DFT results

| Compound | Space group | System | Method | Remark | Result |
|---|---|---|---|---|---|
| orthorhombic Mo2C (dimolybdenum carbide) | Pbcn, no. 60 | ζ-Fe2N-type (a < c < b), shear on the (100) plane in the [001] direction, all other stress components relaxed | PBEsol | - | Cauchy shear stress at 1.4% shear strain 2.57 GPa; Cauchy shear stress at 3.5% shear strain 6.36 GPa; Cauchy shear stress at 7% shear strain 12.3 GPa; Cauchy shear stress at 10.5% shear strain 17.3 GPa; Cauchy shear stress at 14% shear strain 21.0 GPa; Cauchy shear stress at 15.8% shear strain 22.1 GPa |
| tetragonal Sn (tin) | I41/amd, no. 141 | white-tin-type structure, (010)[001] shear, other stresses relaxed | RPBE | so low a stress is rough, and there may be a later peak; past the peak, where the crystal may have given way | Cauchy shear stress at 4.8% shear strain 0.53 GPa |
| cubic ZrN (zirconium nitride) | Fm-3m, no. 225 | shear plane (111), shear direction [1-10], remaining stresses zero | r2SCAN | - | Cauchy shear stress at 21% shear strain 28.4 GPa; Cauchy shear stress at 24.5% shear strain 29.2 GPa; Cauchy shear stress at 28% shear strain 28.8 GPa; Cauchy shear stress at 31.5% shear strain 26.8 GPa |
| InN | P63mc | wurtzite structure, in shear on (10-10) along [-12-10], other stresses relaxed | RPBE | - | Cauchy shear stress at 1.4% shear strain 0.74 GPa; Cauchy shear stress at 3.5% shear strain 1.84 GPa; Cauchy shear stress at 7% shear strain 3.61 GPa; Cauchy shear stress at 10.5% shear strain 5.22 GPa; Cauchy shear stress at 14% shear strain 6.65 GPa; Cauchy shear stress at 17.5% shear strain 7.76 GPa |